Computed values

Cd2Zn4S3Se3 [P3m1], neutral Zn-on-Se antisite (site 1 of 3), 48-atom cell by HSE06 (remark: doubtful) => theoretical widest gap near the Fermi level 0.820 eV
Hf4ZrS2Se8 [P3m1], neutral point defect Zr_i, supercell of 45 atoms by r²SCAN+D3(BJ) => largest shift of a host atom 2.789 Å